DFT results

Compound; Space group; Functional; Remark; Energy of mixing from InGa2P2Sb and InAl2P2Sb in the Cm structure [meV/atom]
monoclinic GaAl3In2P4Sb2; Cm; OFR2; doubtful: it includes the strain energy of another functional's geometry; 1.708